{"formula": "the gas-phase reaction WF5I → WF5 + I", "xc": "PBE0-D3(BJ)", "W-I bond distance to the departing ligand in the reactant complex [angstrom]": 2.632, "Σ(Wiberg-Mayer bond orders) to the leaving ligand": 1.11, "inverse compliance constant of the breaking bond [N/m]": 191, "QTAIM charge of the leaving ligand in the reactant [e]": -0.28, "electronic dissociation energy with fragments kept at their geometries in the reactant [kJ/mol]": 312}